formula & space group & case & theory & DOS near E_F (about ±0.4 eV) [states/eV per atom] \\
\hline
LaIrAl & Pnma & neutral Al-on-La antisite, 24-atom cell & rMS-RPBEl & 0.564 \\
211 MAX phase Ta2AlC & - & - & HSE & 0.254 \\